DFT results

When Al7P2As3Bi2 (R3m) (-0.8% biaxial strain in the (0001) plane) is calculated with r2SCAN, the out-of-plane strain ε_⊥ for the (0001) orientation is 0.385 %.
When ScHfTaO6 (P-31c) (-1.5% biaxial strain in the (0001) plane) is calculated with HSE06, the out-of-plane strain ε_⊥ for the (0001) orientation is 1.710 %.
When MnFe2Co4Pt2 (P3m1) (+2% biaxial strain in the (0001) plane) is calculated with PBEsol, the out-of-plane strain ε_⊥ for the (0001) orientation is -1.344 %.
When TiSn3SSe7 (P3m1) (+0.75% biaxial strain in the (0001) plane) is calculated with HSE06+D3, the out-of-plane strain ε_⊥ for the (0001) orientation is -0.457 %.
When ordered Hg0.25Zn0.75S (P3m1) (+1% biaxial strain in the (0001) plane) is calculated with r2SCAN, the out-of-plane strain ε_⊥ for the (0001) orientation is -0.669 %.
We ran PBEsol on CrS (P63/mmc) (+2.4% biaxial strain in the (0001) plane) and found that its out-of-plane strain ε_⊥ for the (0001) orientation is -1.812 %.
We ran r2SCAN on Ga6NP5 (P3m1) (+0.5% biaxial strain in the (0001) plane) and found that its out-of-plane strain ε_⊥ for the (0001) orientation is -0.229 %.
We ran PBEsol on NbCo2 (P6_3/mmc) (+1.6% biaxial strain in the (0001) plane) and found that its out-of-plane strain ε_⊥ for the (0001) orientation is -1.188 %.
When Sc3Ni2Cu (P-3m1) (-0.8% biaxial strain in the (0001) plane) is calculated with r2SCAN, the out-of-plane strain ε_⊥ for the (0001) orientation is 0.714 %.
We ran r2SCAN on LaTiNi2Ge2 (P-3m1) (+1% biaxial strain in the (0001) plane) and found that its out-of-plane strain ε_⊥ for the (0001) orientation is -0.730 %.
When TiSe2 (R-3m) (+0.8% biaxial strain in the (0001) plane) is calculated with r2SCAN+D3(BJ), the out-of-plane strain ε_⊥ for the (0001) orientation is -0.386 %.
When MgHg3S2Se2 (R3m) (-2% biaxial strain in the (0001) plane) is calculated with r2SCAN, the out-of-plane strain ε_⊥ for the (0001) orientation is 1.876 %.
When Pd3TeSSe4 (P3m1) (+1.5% biaxial strain in the (0001) plane) is calculated with r2SCAN+D3(BJ), the out-of-plane strain ε_⊥ for the (0001) orientation is -1.871 %.
When hcp Ru (-0.8% biaxial strain in the (0001) plane) is calculated with r2SCAN, the out-of-plane strain ε_⊥ for the (0001) orientation is 0.467 %.
When InGa7Se7S (P3m1) (+3% biaxial strain in the (0001) plane) is calculated with r2SCAN+D3(BJ), the out-of-plane strain ε_⊥ for the (0001) orientation is -1.793 %.
When Zn3V2O8 (R-3m) (-2% biaxial strain in the (0001) plane) is calculated with HSE06, the out-of-plane strain ε_⊥ for the (0001) orientation is 1.581 %.
We ran r2SCAN on hcp Cu (+1.5% biaxial strain in the (0001) plane) and found that its out-of-plane strain ε_⊥ for the (0001) orientation is -0.997 %.
When W2Si (P-31m) (-2% biaxial strain in the (0001) plane) is calculated with r2SCAN, the out-of-plane strain ε_⊥ for the (0001) orientation is 3.112 %.
When IrAg2CuAl4 (P3m1) (+0.5% biaxial strain in the (0001) plane) is calculated with r2SCAN, the out-of-plane strain ε_⊥ for the (0001) orientation is -0.450 %.
We ran r2SCAN on MgCu7S5Se3 (P3m1) (+1% biaxial strain in the (0001) plane) and found that its out-of-plane strain ε_⊥ for the (0001) orientation is -1.079 %.
When SnGe6Se3Te4 (R3m) (+0.75% biaxial strain in the (0001) plane) is calculated with r2SCAN+rVV10, the out-of-plane strain ε_⊥ for the (0001) orientation is -0.894 %.
When Ti2SnN (P6_3/mmc) (+1% biaxial strain in the (0001) plane) is calculated with r2SCAN, the out-of-plane strain ε_⊥ for the (0001) orientation is -0.695 %.
When Sb2Sc2Se3Te3 (R3m) (-1.5% biaxial strain in the (0001) plane) is calculated with HSE06+D3, the out-of-plane strain ε_⊥ for the (0001) orientation is 0.990 %.
We ran r2SCAN+D3(BJ) on NbMo3Se6Te2 (P3m1) (-0.8% biaxial strain in the (0001) plane) and found that its out-of-plane strain ε_⊥ for the (0001) orientation is 0.362 %.